r2SCAN meta-GGA gives Fe$_{3}$Al$_{4}$ intermetallic (space group I4/mmm) a magnetic moment per atom of 0.55 μB/atom.
HSE06 hybrid DFT gives a (111) film of Pd2Ni6N (about 8 Å thick (on the ordered crystal's own axes), with Co for the outermost Ni) a magnetic moment per atom of 1.07 μB/atom.